DFT results

Within rev-vdW-DF2, MoOCl4 on Si/Mo(321) at an Si precoverage of 5.4 atoms/nm² (1.11 nm² cell) (remark: this method missed its lab check on clean surfaces; it may split as it lands) is found to have an adsorption energy E_ads (negative = bound) of -4.44 eV and an E_ads − E_ads(clean surface), positive if weaker of 2.43 eV.
Within ωB97M-V//r2SCAN+rVV10, TaCl5 adsorbed on GaN(0001) with NH2 on 3/4 of the top Ga atoms and NH3 on the remaining 1/4 (coverage 0.95 per nm², intact) (remark: not checked against measurements; the slab has an unscreened polarization field) is found to have an adsorption energy (negative if bound) of -0.76 eV.
HI adsorbed on the Si-terminated Mo3Si(110) surface pre-covered by 6.7 I nm⁻² (1.35 nm² cell) was studied in optB88-vdW//rev-vdW-DF2 (remark: the same calculation in rev-vdW-DF2 missed its lab check on clean surfaces), where its adsorption energy E_ads (negative = bound) equals -0.34 eV.
Within r2SCAN+rVV10//rev-vdW-DF2, adsorbed AlHBr2 on the Al-terminated ZrAl3(110) slab in the D0₂₃ structure (remark: the same calculation in rev-vdW-DF2 missed its lab check) is found to have an adsorption energy E_ads (negative = bound) of -2.52 eV and a formation energy referenced to solid Al and gas-phase HBr and H2 of -4.19 eV.
Within ωB97M-V//r2SCAN+rVV10, EtOH adsorbed on α-cristobalite SiO2(101) with 4.9 Cl per nm² (coverage 0.61 per nm², intact) (remark: not checked against measurements) is found to have an adsorption energy (negative if bound) of -0.51 eV.
Within rev-vdW-DF2, Al(N(CH3)2)3 adsorbed on Al-terminated θ-CuAl2(001) precovered with 6.6 I per nm² (1.83 nm² cell) (remark: this method missed its lab check on clean surfaces) is found to have an adsorption energy E_ads (negative = bound) of -0.75 eV.
SiH3N(CH3)2 on NiSi(111) with mixed Ni/Si termination and an iPr-dad precoverage of 0.6 per nm² (1.54 nm² cell, iPr-dad: 1,4-diisopropyl-1,4-diazabutadiene) was studied in RPBE//rev-vdW-DF2 (remark: the same calculation in rev-vdW-DF2 missed its lab check on clean surfaces; an adsorbed state may be short-lived), where its adsorption energy E_ads (negative = bound) equals 0.07 eV.
Within rev-vdW-DF2, SiCl2_ads on rhodium (100) (remark: this method missed its lab check; some starts fell apart, so it may be short-lived) is found to have an adsorption energy E_ads (negative = bound) of -3.60 eV and a formation energy (gas-phase references: HCl, SiH4, H2) of -3.80 eV.
Within r2SCAN+rVV10, SiH3(NiPr2) adsorbed on aminated monoclinic HfO2(001), with 3.8 bridging NH2 and 3.8 bridging OH per nm² (coverage 0.95 per nm², intact) (remark: not checked against measurements; the surface is metastable, as it has a lower form) is found to have an adsorption energy (negative if bound) of -0.74 eV.
Within r2SCAN+rVV10, N2O on the fluorinated (111) surface of bixbyite In2O3 carrying 3.4 bridging F atoms per nm² (coverage 0.56 per nm², intact) (remark: not checked against measurements) is found to have an adsorption energy (negative if bound) of -0.46 eV.
Si2H6 on the Si-terminated CoSi2(111) surface with a precoverage of 2.7 Cp per nm² (1.49 nm² cell) was studied in rev-vdW-DF2 (remark: this method missed its lab check on clean surfaces; the search may have missed a lower arrangement of the layer), where its adsorption energy E_ads (negative = bound) equals -0.36 eV.
Within rev-vdW-DF2//r2SCAN+rVV10, OH adsorbed on GaAs(100)-(2×2), ending in As dimers with one H each (coverage 0.78 per nm², intact) (remark: not checked against measurements; at best metastable, as a reacted form is lower in r2SCAN+rVV10; a bond of the surface opens) is found to have an adsorption energy (negative if bound) of -2.51 eV.
Si2Cl6* on Si-terminated TaSi2(10-12) precovered by CH3* at 6.5 nm⁻² (1.53 nm² cell) was studied in RPBE//rev-vdW-DF2 (remark: the same calculation in rev-vdW-DF2 missed its lab check on clean surfaces; the surface itself rearranges), where its adsorption energy E_ads (negative = bound) equals 0.41 eV and its E_ads − E_ads(clean surface), positive if weaker equals -0.01 eV.
Within HSE06-D3//r2SCAN+rVV10, Zr(NMe2)4 adsorbed on Ge(100)-(2×1), with one OH and one H on each dimer, and every OH on the same side of the row (coverage 0.78 per nm², intact) (remark: not checked against measurements; at best metastable, as a reacted form is lower in r2SCAN+rVV10) is found to have an adsorption energy (negative if bound) of -1.35 eV.
Within r2SCAN+rVV10//rev-vdW-DF2, Cl on NiSi2(111), Si-terminated and precovered with 15.6 Si adatoms/nm² (1.15 nm² cell) (remark: the same calculation in rev-vdW-DF2 missed its lab check on clean surfaces) is found to have an adsorption energy E_ads (negative = bound) of -3.50 eV and an E_ads − E_ads(clean surface), positive if weaker of 0.17 eV.
Ni(iPr-amd)2 adsorbed on Al-terminated Ni2Al3(10-11) (iPr-amd: N,N'-diisopropylacetamidinate) was studied in optB88-vdW//rev-vdW-DF2 (remark: the same calculation in rev-vdW-DF2 missed its lab check; some starts fell apart, so it may be short-lived), where its adsorption energy E_ads (negative = bound) equals -5.40 eV and its formation energy ΔEf with respect to solid nickel and gaseous CH4, NH3 and H2 equals 9.28 eV.
Within HSE06-D3//r2SCAN+rVV10, Hf(NEtMe)4 adsorbed on a free monolayer of WS2 (coverage 0.72 per nm², intact) (remark: not checked against measurements) is found to have an adsorption energy (negative if bound) of -1.32 eV.
Within HSE06-D3//r2SCAN+rVV10, HCOOH adsorbed on bare hexagonal La2O3(0001) (coverage 0.83 per nm², intact) (remark: at best metastable, as a reacted form is lower in r2SCAN+rVV10; a bond of the surface opens) is found to have an adsorption energy (negative if bound) of -1.13 eV.
Within ωB97M-V//r2SCAN+rVV10, MoCl5 on the wurtzite ZnO (10-10) surface, bare (coverage 0.75 per nm², intact) (remark: not checked against measurements; a bond of the surface opens) is found to have an adsorption energy (negative if bound) of -3.91 eV.
SiMe3(NMe2) adsorbed on hydroxylated α-Al2O3(1-102), with 4.1 terminal OH and 4.1 bridging OH per nm² (coverage 0.82 per nm², intact) was studied in rev-vdW-DF2//r2SCAN+rVV10 (remark: not checked against measurements), where its adsorption energy (negative if bound) equals -0.74 eV.
Si3H8 on Co/Si-terminated CoSi(100) with 3.4 preadsorbed CH2CHCH2 per nm² (1.17 nm² cell) was studied in RPBE//rev-vdW-DF2 (remark: the same calculation in rev-vdW-DF2 missed its lab check on clean surfaces; the layer rearranges into a higher form than its reference, and a lower one may exist; it may split as it lands), where its adsorption energy E_ads (negative = bound) equals 0.35 eV.
N2H4 on NH-precovered Ir(211) (9.1 NH/nm²) (1.09 nm² cell) was studied in r2SCAN+rVV10//rev-vdW-DF2 (remark: the same calculation in rev-vdW-DF2 missed its lab check on clean surfaces), where its adsorption energy E_ads (negative = bound) equals -1.50 eV and its E_ads − E_ads(clean surface), positive if weaker equals 0.84 eV.
Within RPBE//rev-vdW-DF2, HCHO on O/Ru(0001) at an O precoverage of 11.8 atoms/nm² (1.02 nm² cell) (remark: the same calculation in rev-vdW-DF2 missed its lab check on clean surfaces) is found to have an adsorption energy E_ads (negative = bound) of 0.46 eV and an E_ads − E_ads(clean surface), positive if weaker of 1.04 eV.
H2O* on Al/Co-terminated CoAl(110) precovered with 13.2 O*/nm² (0.91 nm² cell) was studied in rev-vdW-DF2 (remark: this method missed its lab check on clean surfaces; the surface itself rearranges; the layer rearranges into a higher form than its reference, and a lower one may exist; may include a further rebuilding of the surface), where its adsorption energy E_ads (negative = bound) equals -1.61 eV and its E_ads − E_ads(clean surface), positive if weaker equals -1.16 eV.